Calculated properties

Q: What does r2SCAN+rVV10 give for Ba8PN3I4 (R-3m)?
A: The average partial charge on barium by Bader partitioning is 1.33 e, the average partial charge on phosphorus by Bader partitioning is -1.81 e, the average partial charge on nitrogen by Bader partitioning is -1.88 e and the average partial charge on iodine by Bader partitioning is -0.80 e.

Q: What does r2SCAN+SOC give for SrCuScSe3 (Pnma)?
A: The valence-band spin splitting is 0.00 meV, the coefficient α of the SOC-induced valence-band spin splitting is 0.00 eV Å, the conduction-band spin splitting is 0.00 meV and the conduction band spin splitting parameter αc is 0.00 eV Å.

Task: estimate the r²SCAN result for CuBi2AgO2Se2 (P-4m2).
Answer: density 8.86 g cm⁻³

Task: estimate the HSE06 result for LaRb2F6 (P-62m).
Answer: theoretical spin-resolved band gap (one channel) 9.55 eV

Task: estimate the r²SCAN result for InPd6Sb (P-6m2).
Answer: shear modulus G 41.4 GPa, elastic modulus (E) 114 GPa, transverse contraction ratio 0.38, density 11.3 g cm⁻³, inverse volume compressibility 163 GPa and elastic anisotropy index Aᵁ 1.1

Task: estimate the r²SCAN result for YCo2RhSi2 (Imma).
Answer: shear modulus G 113 GPa, elastic modulus (E) 282 GPa, transverse contraction ratio 0.25, density 7.19 g cm⁻³, inverse volume compressibility 186 GPa and elastic anisotropy index Aᵁ 0.07

Q: What does r2SCAN+U give for ThEuF6 (Cmme)?
A: The ⟨μ_spin(Eu)⟩ including induced moments is 6.99 Bohr magnetons.

Task: estimate the r²SCAN result for Ti2Co5GaB2 (P4/mbm).
Answer: Drude plasma frequency 2.79 eV, Fermi-surface rms average of vF 2.77 ×10⁵ m/s, bulk resistivity × electron mean free path 19.7 ×10⁻¹⁶ Ω m², minimum plasma energy ħω_p 1.60 eV, maximum plasma frequency 4.28 eV and resistivity × MFP along the best axis 9.46 ×10⁻¹⁶ Ω m²

Task: estimate the r²SCAN result for Ga2MnTi (P4/mmm).
Answer: unscreened plasma energy of the conduction electrons 4.33 eV, lowest bulk plasmon energy 16.00 eV, solar absorptivity of the opaque material 46 %, daylight transmission at 10 nm thickness 26 %, hyperbolic bandwidth 0.00 eV and average imaginary part of the interband relative permittivity (800–2500 nm) 28

Q: What does r²SCAN give for Cr4Zr2Ge3C3 (C2/c)?
A: The barycentre of the filled part of the Ge 4p band referenced to the Fermi energy is -4.06 eV, the C 2p PDOS per atom integrated over occupied states is 3.3 and the barycentre of the filled part of the C 2p band referenced to the Fermi energy is -4.42 eV.

Task: estimate the r²SCAN result for Pt2Pd5La4 (P2/m).
Answer: dNN(Pt–Pt) 2.75 angstrom, shortest Pd–Pt bond length 2.76 angstrom, dNN(Pd–Pd) 2.77 angstrom and shortest La–Pd bond length 2.91 angstrom

Task: estimate the r²SCAN result for Al5Sc4Sr (P4/mmm).
Answer: real part ε1 of the complex permittivity for 633 nm light -0.40 and imaginary part of the dielectric constant at a wavelength of 633 nm 25

Q: What does r²SCAN give for MoTa7 (Pmmm)?
A: The unscreened plasma energy of the conduction electrons is 6.63 eV, the lowest of the three principal unscreened plasma energies is 5.44 eV, the lowest bulk plasmon energy is 22.45 eV, the quasi-static Q_LSPR (−ε1/ε2) at 633 nm is 0.20, the solar absorptivity of the opaque material is 33 % and the daylight transmission at 10 nm thickness is 33 %.

Task: estimate the r2SCAN+U result for Mn7CrO16 (P2/m).
Answer: ⟨μ_spin(Cr)⟩ including induced moments 2 Bohr magnetons

Task: estimate the r²SCAN result for AlPtDy (Pnma).
Answer: shear modulus G 39.9 GPa, elastic modulus (E) 108 GPa, transverse contraction ratio 0.35, density 10.9 g cm⁻³, inverse volume compressibility 124 GPa and elastic anisotropy index Aᵁ 0.79

Q: What does r²SCAN give for ZnNi(CN)4 (P42/mcm)?
A: The Ni quadrupolar coupling magnitude is 19.9 MHz, the max. NQR freq. (Ni) is 9.95 MHz, the EFG Vzz (C) is -5.69 ×10²¹ V/m², the EFG asymmetry parameter η at the C site is 0.08, the EFG Vzz (N) is -4.50 ×10²¹ V/m² and the EFG asymmetry parameter η at the N site is 0.34.